formula  space group  system  functional  result
monoclinic MgCu<sub>3</sub>O<sub>4</sub>  Pm  -  DFT-PBEsol  ΔH<sub>f</sub> -1.0 eV atom⁻¹
Ge3HfO8  Immm  +0.75% uniaxial strain along [010]  DFT-PBE  calculated direct band gap 1.671 eV
rhombohedral In<sub>2</sub>NBr  R3m  -  PBE+D3(BJ)  ΔH<sub>f</sub> -0.1 eV atom⁻¹
trigonal GaAlAsSb  P3m1  -  DFT-PBEsol  average volume per atom 26 Å³/atom